At the r2SCAN level, Fe2Mn5 (Cmmm) shows a compression modulus of 93 GPa.
At the r2SCAN+rVV10 level, SbNOF6 (R3) shows a density ρ of 3.74 g/cm³ and a cohesion energy of 3.66 eV/atom.